DFT results

AlB2-type YSi2(10-10) deposited on ZnAl2Se4(001); r2SCAN+rVV10 with HSE06 band edges (remark: this method failed a lab check: a barrier's change between two metals on one substrate); n-type SBH: 1.78 eV; p-type SBH: 1.45 eV
ZrIr2 on O-terminated diamond(111); r2SCAN with HSE06 band edges (remark: this method failed its lab check); n-type SBH: 4.03 eV; p-type SBH: 1.27 eV
a-Ta0.8Ti0.2O2.4 on GaN; r2SCAN with hybrid band edges (remark: a learned potential made the glass; this method failed a lab check: barrier for electrons); electron tunneling barrier: 1.065 eV
O-terminated diamond(001) covered by PtPb4; r2SCAN with HSE06 band edges (remark: this method failed its lab check); n-type SBH: 3.03 eV; p-type SBH: 2.27 eV
interface between W(110) and KBr(001); r2SCAN+rVV10 with HSE06 band edges; n-type SBH: 1.96 eV
BP(001) covered by Pb; r2SCAN with HSE06 band edges (remark: this method failed a lab check: a barrier's change between two contacts on one III–V crystal; this method failed a lab check: a barrier's change between two nitrides or other such compounds on Si or Ge); n-type SBH: 1.13 eV; p-type SBH: 0.82 eV
P63/mmc Ta3AlC2(0001) on Pna21 LiB3O5(100); r2SCAN+rVV10 with HSE06 band edges (remark: this method failed a lab check: a barrier's change between two metals on one substrate); n-type SBH: 3.84 eV; p-type SBH: 4.58 eV
interface between Cu(001) and MgTiO3(10−14); r2SCAN+rVV10 with HSE06 band edges; n-type SBH: 1.19 eV
VIr3(110) deposited on La2Hf2O7(110); r2SCAN+rVV10 with HSE06 band edges (remark: this method failed a lab check: a barrier's change between two metals on one substrate); n-type SBH: 2.18 eV; p-type SBH: 3.72 eV
Ta2Ni on diamond(001); r2SCAN with HSE06 band edges (remark: this method failed its lab check); n-type SBH: 4.07 eV; p-type SBH: 1.23 eV
a-Ta0.8Y0.2O1.4N0.6 on GaN; r2SCAN with hybrid band edges (remark: a learned potential made the glass; this method failed a lab check: barrier for electrons); electron tunneling barrier: 0.581 eV
Fm-3m TaC(100) on R-3m BaNiF6(10-10); r2SCAN+rVV10 with HSE06 band edges (remark: this method failed a lab check: a barrier's change between two metals on one substrate); n-type SBH: 0.39 eV; p-type SBH: 3.59 eV